Computed values

r2SCAN+rVV10 run on tetragonal PbTiO₃ (001) (No. 99), alternative termination (remark: perhaps lowered by a distortion) finished: surface energy σ = 2.8 J/m^2
r2SCAN+rVV10 run on BaBePH (P3m1), (01-12) surface finished: surface energy σ = 0.9 J/m^2
r2SCAN+rVV10 run on Th₄B (221) (No. 221) finished: surface energy σ = 1.4 J/m^2
DFT-r2SCAN run on Ba2PtGe3 (P6/mmm), (0001) surface finished: surface energy σ = 0.9 J/m^2